Calculated properties

Crystal & Space group & Theory & Remark & net spin moment [μ_B/atom] \\
\hline
RbNaSnS2 & Pnma & r2SCAN+rVV10 & - & 0.00 \\
LaGa₃ & P6₃/mmc & DFT-PBE & - & 0.00 \\
BiMgF7 & Imma & DFT-r2SCAN & - & 0.00 \\
Pb₃EuCl₈ & R3̄m & r2SCAN+rVV10 & the magnetic order is undecided & 0.58 \\
Mo₅GeB₂H & I4/mcm & DFT-r2SCAN & - & 0.00 \\
Tl₂HfF₆ & Fm3̄m & r2SCAN+rVV10 & - & 0.00 \\
AcTh2Pt3Sn3 & P63/mcm & DFT-r2SCAN & - & 0.00 \\
Hf₄Mn₅Fe₃ & Amm2 & DFT-r2SCAN & - & 0.95 \\
SrBiO₂I & I4mm & r2SCAN+rVV10 & - & 0.00 \\
Ba₂PtH₆ & I4/mmm & DFT-r2SCAN & - & 0.00 \\
K₂AuAs & Cmcm & DFT-r2SCAN & - & 0.00 \\
AgBi₂F₁₂ & P1̄ & DFT-PBE & - & 0.00 \\
Cs₂Sr₄I₉ & P1̄ & r2SCAN+rVV10 & - & 0.00 \\
Ta₄W₄Mo & P3̄m1 & DFT-r2SCAN & - & 0.00 \\
Li₂PrSb₂ & P3̄m1 & r2SCAN+rVV10 & 4f moments left out & 0.00 \\
perovskite CaHfO₃ & - & r2SCANh & - & 0.00 \\